Computed values

zinc-blende CdS in F-43m was studied in RPBE, where its longitudinal acoustic velocity (polycrystalline average) equals 4.042 km s⁻¹, its transverse elastic wave velocity in the polycrystal equals 2.012 km s⁻¹ and its elastic Debye temperature θ_D equals 223.5 K. In experiments on CdS (P63mc), the longitudinal speed of sound is 4.25 km/s (single crystal, low temperature, resonant Brillouin scattering) and the Debye temperature is 210 K (300 K). In experiments on CdS (hexagonal, point group 6mm, P63mc), the transverse speed of sound is 1800 m/s (single crystal, shear mode).